Task: estimate the r2SCAN+D3(BJ) result for B4N3P (R-3m, no. 166).
Answer: computed band gap E_g 2.93 eV

Task: estimate the HSE06 result for SnGe3Si2N8 (Pm) (+6.75% shear strain between [001] and [010]).
Answer: computed band gap E_g 3.67 eV

Task: estimate the HSE06 result for a sheet of SnS2 (tin disulfide).
Answer: computed band gap E_g 2.49 eV

Q: What does PBEsol give for AsNbO4 (Pnna, no. 52)?
A: The computed band gap E_g is 2.43 eV.

Q: What does PBEsol give for ZrSiC2 (P6_3mc, no. 186)?
A: The computed band gap E_g is 0.65 eV.

Q: What does rVV10 give for ReSnS2Se2 (P3m1, no. 156) (external pressure of 1.5 GPa)?
A: The computed band gap E_g is 0.00 eV.

Q: What does PBE give for NaBaNbBiO6 (F-43m, no. 216) (external pressure of 4 GPa)?
A: The computed band gap E_g is 0.00 eV.

Q: What does HSE06 give for PbTiO3 (lead titanate) (Amm2, no. 38)?
A: The computed band gap E_g is 3.04 eV.

In experiments on unstrained NaNbO3 (perovskite, Pbcm), the band gap is 3.3 eV.
Q: What does PBEsol give for T1-phase sodium niobate (Cmcm, no. 63) (ε_biax = -4.5% in the (001) plane, all other strains zero)?
A: The computed band gap E_g is 1.86 eV.

Experimentally, Mg0.5Zn0.5O (alloy) has a band gap of 4.5 eV (film).
Task: estimate the revTPSS result for MgZnO2 (R-3m, no. 166) (under biaxial strain of +0.75% in the (0001) plane).
Answer: computed band gap E_g 2.34 eV

Task: estimate the HSE06 result for Zn2Al2O5 (P63/mmc) (at 12 GPa).
Answer: computed band gap E_g 4.13 eV

Task: estimate the HSE06@PBE result for TaIrO4 (P2_1/c, no. 14) (external pressure of 15 GPa).
Answer: computed band gap E_g 1.67 eV

Q: What does LDA give for Sb4S3Te3 (C2/m) (+1.2% uniaxial strain along [001])?
A: The computed band gap E_g is 0.00 eV.

Task: estimate the r2SCAN result for Mg6ZnO7 (R-3m, no. 166) (uniaxial strain ε = +1% along [11-20]).
Answer: computed band gap E_g 4.25 eV

Task: estimate the PBEsol result for Y2InN3 (P-3m1, no. 164) (external pressure of 10 GPa).
Answer: computed band gap E_g 1.20 eV

Q: What does LDA (VWN) give for Ti5Nb (Pmmm, no. 47) (under biaxial strain of +2.4% in the (010) plane)?
A: The computed band gap E_g is 0.00 eV.